Calculated properties

crystal  case  functional  remark  reaction energy (from the separated reactants to the separated products) [eV]  reaction energy (from the separated reactants to the adsorbed products, before desorption) [eV]  desorption energy of the gaseous product [eV]
low-cristobalite SiO₂(101) carrying 4.9 single (Q³) SiOH groups per 100 Å²  reaction O-SiH(NMe2)2* + OH → O-SiH(NMe2)(OH)* + NMe2 (ligand's substitution by a radical; following O-H* + SiH(NMe2)3 → O-SiH(NMe2)2* + HNMe2; the grafted Si is bonded to one O of the surface), 1.63 nm² surface cell  HSE06-D3(BJ)//r2SCAN+rVV10 with a CCSD(T) cluster correction  not checked against measurements  -1.39  -2.12  0.72